{"formula": "gaseous Si(SiH3)F2", "case": "name: difluoro(silyl)silicon", "xc": "ωB97M-V//ωB97X-D3(BJ)", "IE_ad [eV]": 7.33}
{"formula": "gaseous CH3CHNHCH(CH3)CH2CH3", "xc": "ωB97M-V//ωB97X-D3(BJ)", "remark": "not checked against measurements", "IE_ad [eV]": 5.05}
{"formula": "gaseous RuI2(CO)3", "case": "name: tricarbonyldiiodoruthenium", "xc": "ωB97M-V//ωB97X-D3(BJ)", "remark": "not checked against measurements", "adiabatic ionization energy (AIE) including structural rearrangement of the cation [eV]": 8.25, "EA (adiabatic) [eV]": 2.89}
{"formula": "gaseous Si(SiH3)F", "case": "name: fluoro(silyl)silicon", "xc": "r2SCAN-D4//ωB97X-D3(BJ)", "IE_ad [eV]": 8.06}
{"formula": "gaseous SiF2(O2CH)", "case": "name: difluoro(formato)silicon", "xc": "ωB97M-V//ωB97X-D3(BJ)", "remark": "not checked against measurements", "IE_ad [eV]": 7.15}
{"formula": "gaseous AlMe2", "case": "name: dimethylaluminium", "xc": "ωB97M-V//ωB97X-D3(BJ)", "IE_ad [eV]": 5.99}
{"formula": "gaseous AsH2Br", "case": "name: bromoarsine", "xc": "PBE0-D3(BJ)//ωB97X-D3(BJ)", "remark": "not checked against measurements", "IE_ad [eV]": 9.56, "EA (adiabatic) [eV]": 1.11, "anion VDE [eV]": 2.36}
{"formula": "gaseous CH2=CF", "case": "name: 1-fluorovinyl radical", "xc": "r2SCAN-D4//ωB97X-D3(BJ)", "IE_ad [eV]": 8.87}